hybrid DFT (HSE06) gives rhombohedral SrZnO2 (No. 166) (+2% biaxial strain in the (10-10) plane, other dimensions held) a mean nearest-neighbour distance of 1.968 Å, a minimum distance from O to its nearest neighbors of 1.768 Å and a largest O–ligand distance in the first coordination shell of 1.768 Å.

DFT (r2SCAN) gives monoclinic Ni3Sn4 (No. 12) (+1.5% shear strain between [001] and [010]) a mean nearest-neighbour distance of 2.580 Å, a minimum distance from Ni to its nearest neighbors of 2.534 Å and a largest Ni–ligand distance in the first coordination shell of 2.746 Å.

DFT (PBEsol) predicts that cubic InFeIr2 (No. 225) (on the lattice of MgFeIr2) has a mean nearest-neighbour distance of 2.612 Å and an average nearest-neighbor distance at the 8-coordinate In site of 2.612 Å.

DFT (r2SCAN) predicts that V5MnSi2 (P-4m2) (+1.5% uniaxial strain along [001], other dimensions held) has a mean nearest-neighbour distance of 2.385 Å, a minimum distance from Mn to its nearest neighbors of 2.352 Å and a largest Mn–ligand distance in the first coordination shell of 2.835 Å.